DFT results

Compound	Space group	Case	Theory	Remark	Surface energy [J m-2]	expt.
orthorhombic ordered NiGe0.5Si0.5(010)	Pmn21, orthorhombic	10.7 Å film	PBE	-	1.6	-
chalcopyrite AgGaS2(110)	-	6.1 Å film	PBE+D3(BJ)	doubtful: it includes the strain energy of another functional's geometry	0.6	-
ZrW2TiC4	C2/m	(010) surface, 4.7 Å film	PET-OMAD-S (machine-learned potential)	-	3.3	-
orthorhombic Au2GeK2Se4(010)	Fddd, orthorhombic	10.5 Å film	r²SCAN	doubtful: it includes the strain energy of another functional's geometry	0.2	-
bridgmanite (MgO3Si)	Pnma, orthorhombic	(001) facet, 4.8 Å film	SevenNet-0+D3(BJ) (machine-learned potential)	-	1.6	-
L10 NiFe	P4/mmm	(110) surface, 10.5 Å film	PBEsol	-	2.7	-
OZn(10-10)	-	11.4 Å film	PBE	-	0.8	-
tetragonal CHf5N4(110)	I4/m, tetragonal	15.3 Å film	r²SCAN	doubtful: it includes the strain energy of another functional's geometry	2.3	-
gamma-N5P3(100)	-	6.5 Å film	SevenNet-0 (machine-learned potential)	-	2.5	-
α-Tl(11-20)	-	8.6 Å film	PET-MAD-S 1.6 (machine-learned potential)	-	0.4	Tl (phase not stated): mean surface energy 0.562 J/m² (525 to 559 K)
tetragonal AlGeNa(100)	P4/nmm, tetragonal	6.2 Å film	r²SCAN	-	0.7	-
AlN(11-20)	-	4.7 Å film	r²SCAN	doubtful: it includes the strain energy of another functional's geometry	2.6	-